## dysprosium iridium silicide Dy$_5$Ir$_4$Si$_{10}$ (P4/mbm)
DFT-r2SCAN results
electron occupation of the 5d subshell per dysprosium atom: 2.3
occupied Dy 5d band center relative to the Fermi level: -3.05 eV
electron occupation of the 5d subshell per iridium atom: 8.1
occupied Ir 5d band center relative to the Fermi level: -3.58 eV
electron occupation of the 3p subshell per silicon atom: 2.8
occupied Si 3p band center relative to the Fermi level: -3.53 eV

## titanium vanadium sulfide TiVS$_3$ (R$\bar{3}$)
DFT-r2SCAN results
electron occupation of the 3d subshell per titanium atom: 2.6
occupied Ti 3d band centre relative to the VBM: -3.43 eV
electron occupation of the 3d subshell per vanadium atom: 3.8
occupied V 3d band centre relative to the VBM: -1.81 eV
electron occupation of the 3p subshell per sulfur atom: 4.7
occupied S 3p band centre relative to the VBM: -3.74 eV

## yttrium rhodium boride Y$_5$Rh$_{15}$B$_4$ (P4/mmm)
DFT-r2SCAN results
electron occupation of the 4d subshell per yttrium atom: 2.0
occupied Y 4d band center relative to the Fermi level: -2.63 eV
electron occupation of the 4d subshell per rhodium atom: 8.3
occupied Rh 4d band center relative to the Fermi level: -2.51 eV
electron occupation of the 2p subshell per boron atom: 2.4
occupied B 2p band center relative to the Fermi level: -4.37 eV

## mercury indium telluride HgIn$_4$Te$_3$ (P2/c)
r2SCAN+rVV10 results
electron occupation of the 5d subshell per mercury atom: 9.9
occupied Hg 5d band center relative to the Fermi level: -7.62 eV
electron occupation of the 5s subshell per indium atom: 1.6
occupied In 5s band center relative to the Fermi level: -4.63 eV
electron occupation of the 5p subshell per indium atom: 1.6
electron occupation of the 5s subshell per tellurium atom: 1.7

## CdPd$_2$(PO$_4$)$_2$ (Fddd)
DFT-r2SCAN results
electron occupation of the 4d subshell per cadmium atom: 10
occupied Cd 4d band centre relative to the VBM: -7.71 eV
electron occupation of the 4d subshell per palladium atom: 8.6
occupied Pd 4d band centre relative to the VBM: -1.93 eV
electron occupation of the 3p subshell per phosphorus atom: 1.1
occupied P 3p band centre relative to the VBM: -6.89 eV

## manganese chromium telluride Mn$_2$CrTe$_6$ (P$\bar{3}$1m)
r2SCAN+rVV10 results
electron occupation of the 5p subshell per tellurium atom: 4.4
occupied Te 5p band center relative to the Fermi level: -2.87 eV

## C$_{13}$H$_{18}$N$_2$O$_4$ (P$\bar{1}$)
r2SCAN+rVV10 results
electron occupation of the 2p subshell per carbon atom: 2.8
occupied C 2p band centre relative to the VBM: -4.34 eV
electron occupation of the 1s subshell per hydrogen atom: 0.7
occupied H 1s band centre relative to the VBM: -4.56 eV
electron occupation of the 2p subshell per oxygen atom: 4.6
occupied O 2p band centre relative to the VBM: -3.34 eV

## C$_{11}$H$_{16}$N$_2$O$_3$ (P$\bar{1}$)
r2SCAN+rVV10 results
electron occupation of the 2p subshell per nitrogen atom: 3.5
occupied N 2p band centre relative to the VBM: -5.78 eV

## alpha-MoCl$_2$
r2SCAN+U+rVV10 results
electron occupation of the 4d subshell per molybdenum atom: 5.0
occupied Mo 4d band centre relative to the VBM: -2.25 eV
electron occupation of the 3p subshell per chlorine atom: 5.3
occupied Cl 3p band centre relative to the VBM: -3.32 eV

## copper zinc iron oxide Cu$_3$ZnFe$_4$O$_{12}$ (Im$\bar{3}$)
r2SCAN+U results
electron occupation of the 2p subshell per oxygen atom: 5.1
occupied O 2p band center relative to the Fermi level: -3.38 eV

## RaNb2O6 (P21/c)
DFT-r2SCAN results
electron occupation of the 4d subshell per niobium atom: 2.5
occupied Nb 4d band centre relative to the VBM: -3.54 eV
electron occupation of the 2p subshell per oxygen atom: 4.9
occupied O 2p band centre relative to the VBM: -2.20 eV

## CaScZrPt$_2$ intermetallic (I$\bar{4}$m2)
DFT-r2SCAN results
electron occupation of the 3d subshell per scandium atom: 1.9
occupied Sc 3d band center relative to the Fermi level: -2.21 eV
electron occupation of the 4d subshell per zirconium atom: 3.2
occupied Zr 4d band center relative to the Fermi level: -2.33 eV
electron occupation of the 5d subshell per platinum atom: 9.0
occupied Pt 5d band center relative to the Fermi level: -3.92 eV

## Ta3V3B4 (Amm2)
DFT-r2SCAN results
electron occupation of the 5d subshell per tantalum atom: 4.0
occupied Ta 5d band center relative to the Fermi level: -2.88 eV
electron occupation of the 3d subshell per vanadium atom: 3.9
occupied V 3d band center relative to the Fermi level: -1.74 eV
electron occupation of the 2p subshell per boron atom: 2.6
occupied B 2p band center relative to the Fermi level: -3.64 eV

## silver gold indium antimonide AgAu$_7$In$_2$Sb$_2$ (C2/m)
DFT-r2SCAN results
electron occupation of the 4d subshell per silver atom: 9.9
occupied Ag 4d band center relative to the Fermi level: -4.57 eV
electron occupation of the 5d subshell per gold atom: 9.7
occupied Au 5d band center relative to the Fermi level: -4.68 eV
electron occupation of the 5s subshell per indium atom: 1.4
occupied In 5s band center relative to the Fermi level: -5.45 eV

## LaAu$_4$GaAl$_8$ intermetallic (I4/mmm)
DFT-r2SCAN results
electron occupation of the 4s subshell per gallium atom: 1.1
occupied Ga 4s band center relative to the Fermi level: -6.75 eV
electron occupation of the 4p subshell per gallium atom: 2.4
occupied Ga 4p band center relative to the Fermi level: -2.76 eV
electron occupation of the 3p subshell per aluminum atom: 2.2
occupied Al 3p band center relative to the Fermi level: -3.76 eV

## cobalt nickel germanide CoNi$_3$Ge$_2$ (P$\bar{1}$)
DFT-r2SCAN results
electron occupation of the 3d subshell per cobalt atom: 7.9
occupied Co 3d band center relative to the Fermi level: -2.27 eV
electron occupation of the 3d subshell per nickel atom: 8.9
occupied Ni 3d band center relative to the Fermi level: -2.00 eV
electron occupation of the 4s subshell per germanium atom: 1.5
occupied Ge 4s band center relative to the Fermi level: -9.58 eV